Computed values

According to HISS, a Ga vacancy near the interface of Al2O3 on GaN(0001) (4.2 Å into GaN from interface 2, N-polarity (000-1) face of GaN touching Al2O3, 4 bonds to N) (remark: one site in one model; a metastable level in HSE06; a broken-symmetry spin state; the same calculation in HSE06 missed its lab check) has a thermodynamic charge-state transition energy (+1/0) from the valence band top of GaN of 1.28 eV.
According to TASK, H_i near the Si3N4/GaN interface, both polar faces of GaN (5.4 Å into the GaN from interface 2, the N face, (000-1), of GaN against Si3N4, bonded to 1 Ga + 1 N at charge +1, bonded to 3 Ga at charge -1) (remark: one site in one model; the same calculation in HSE06 missed its lab check) has a thermodynamic charge-state transition energy (+1/-1) from the valence band top of GaN of 2.27 eV.
According to HISS, interstitial H near the pseudomorphic Al0.25Ga0.75N/GaN(0001) interface (0.1 Å into the Al0.25Ga0.75N from interface 2, the N face, (000-1), of GaN against Al0.25Ga0.75N, bonded to 1 Ga + 1 N at charge +1, bonded to 1 Al + 2 Ga at charge -1) (remark: one site in one model; the same calculation in HSE06 missed its lab check) has a thermodynamic charge-state transition energy (+1/-1) from the valence band top of GaN of 3.23 eV.
According to r2SCAN, H_i near the SiO2/GaN interface, both polar faces of GaN (3.4 Å into amorphous SiO2 from interface 2, N face (000-1) of GaN against SiO2, bonded to 1 O at charge +1 and to 1 Ga at charge -1) (remark: one site in one model; one charge is only metastable; includes a wider rearrangement of the stack; the same calculation in HSE06 missed its lab check) has a thermodynamic charge-state transition energy (+1/-1) from the valence band top of GaN of 2.51 eV.
According to HSE06, an N dangling bond (backed by three Ga) with S in place of the N near the interface of Al2SiO5 on GaN(0001) (1.2 Å into the GaN from its (000-1) nitrogen-face interface with Al2SiO5 (interface 2)) (remark: one site in one model; one charge is only metastable; this method missed its lab check) has a thermodynamic charge-state transition energy (+2/+1) from the valence band top of GaN of -0.16 eV.
At the TASK level, Ga vacancy (V_Ga) near the heterojunction of pseudomorphic Al0.5Ga0.5N with GaN(0001) (6.0 Å inside Al0.5Ga0.5N, measured from interface 2 with the N-polar (000-1) face of GaN, bonded to 4 N) (remark: one site in one model; one charge is only metastable; the defect moves or rebonds away from this site; the same calculation in HSE06 missed its lab check) shows a thermodynamic charge-state transition energy (+3/0) from the valence band top of GaN of -0.28 eV.